Computed values

We ran HISS on N_O near the a-Al2O3/a-InGaZn4O7 interface (in the amorphous Al2O3, 0.3 Å away from interface 1) (remark: one site in one model; includes a wider rearrangement of the stack; the same calculation in HSE06 missed its lab check) and found that its transition level above valence band of amorphous InGaZn4O7 (+4/+2) is 1.56 eV and its transition level above valence band of amorphous InGaZn4O7 (+2/+1) is 1.86 eV.
We ran HISS on interstitial-type O defect near the boundary of non-crystalline HfO2 on non-crystalline InGaZn4O7 (0.5 Å into the amorphous InGaZn4O7 from interface 1, bonded to 1 Ga + 1 In + 2 Zn at charge 0, bonded to 1 Ga + 1 In + 2 Zn at charge -2) (remark: one site in one model; a metastable level in HSE06; the glass itself may hold the carrier; includes a wider rearrangement of the stack; the defect moves or rebonds away from this site; the same calculation in HSE06 missed its lab check) and found that its transition level above valence band of amorphous InGaZn4O7 (0/-1) is 2.89 eV.